Computed values

NaLaGa4S8 (space group Fddd, orthorhombic), La_Ga, 32h site at (0.09, 0.3, 0.25)
functional: r²SCAN with HSE06 band edges
donor level (+/0) above Ev: 1.08 eV
donor level (+/0) below Ec: 2.15 eV

MgBeSn2P4 (space group I-4, tetragonal), Al_Sn, at (0, 0, 0.5) on the 2b Wyckoff position
functional: r²SCAN with HSE06 band edges
remark: further charges may be stable
acceptor level (0/-) above Ev: 0.10 eV
acceptor level (0/-) below Ec: 1.78 eV

Sr3Ta6Si4O26 (space group P-62m, hexagonal), V_Ta, at the defect's most favorable μ limit
functional: r²SCAN with HSE06 band edges
remark: further charges may be stable
ΔEf(q = -3) with the Fermi energy at the VBM: 14.34 eV
ΔEf(q = -4) with the Fermi energy at the VBM: 16.95 eV
ΔEf(q = -5) with the Fermi energy at the VBM: 18.71 eV

cubic antiperovskite Na3OCl, Mg_Na, at the defect's most favorable μ limit
functional: r²SCAN with HSE06 band edges
remark: further charges may be stable
ΔEf(q = +1) with the Fermi energy at the VBM: -1.23 eV
ΔEf(q = 0) with the Fermi energy at the VBM: 2.33 eV

InGaS3 (space group Cmc21), interstitial Ga, in the growth that favours it most
functional: r²SCAN+rVV10 with HSE06 band edges
remark: further charges may be stable
ΔEf(q = +3) with the Fermi energy at the VBM: -3.41 eV
ΔEf(q = +2) with the Fermi energy at the VBM: -1.48 eV
ΔEf(q = +1) with the Fermi energy at the VBM: -0.21 eV

HgBeS2 (space group I-42d, tetragonal), Li_Be, at the defect's most favorable μ limit
functional: r²SCAN with HSE06 band edges
remark: further charges may be stable
E_form (EF at midgap): 0.24 eV

BaGe2As2 (space group P42mc, tetragonal), S_As, at the defect's most favorable μ limit
functional: r²SCAN+rVV10 with HSE06 band edges
ΔEf(q = +1) with the Fermi energy at the VBM: 1.01 eV
ΔEf(q = 0) with the Fermi energy at the VBM: 1.70 eV
ΔEf(q = -1) with the Fermi energy at the VBM: 2.41 eV

Ca2PtSnO6 (space group P21/c, monoclinic), N_O, Wyckoff position 4e at (0.14, 0.2, 0.45)
functional: r²SCAN with HSE06 band edges
full width at half maximum of the emission band at 300 K for hole capture at charge -1: 0.46 eV

h-boron nitride, Cd_B, at the defect's most favorable μ limit
functional: r²SCAN+rVV10 with HSE06 band edges
remark: further charges may be stable
E_form (EF at midgap): 6.59 eV

ScRe2 (space group P63/mmc, hexagonal), (10-11) surface, half a layer of Re termination above ScRe
functional: r2SCAN
out-of-plane displacement of outer rhenium atoms (positive away from the slab centre): -0.18 Å

In2Ti2O7 (space group C2/m, monoclinic), V_O, 2c lattice site at (0, 0, 0.5) in reduced coordinates
functional: r²SCAN with HSE06 band edges
remark: further charges may be stable
ZPL for capture of a valence-band hole (initial charge state 0): 3.61 eV
relaxation energy for hole capture in charge state 0: 1.19 eV
mean energy of the phonons coupled to hole capture by a centre of charge 0: 48 meV
Huang–Rhys factor (lower bound) for hole capture in the 0 charge state: 24.7
classical barrier for nonradiative hole capture in charge state 0: 1.23 eV
Eem (radiative h⁺ capture, initial charge 0): 2.42 eV

Cd2SiAs4 (space group Pnma), As vacancy, site 4c at 0.1 0.25 0.96
functional: r²SCAN with HSE06 band edges
remark: further charges may be stable
triple acceptor level (2-/3-) above Ev: 0.71 eV
triple acceptor level (2-/3-) below Ec: 0.06 eV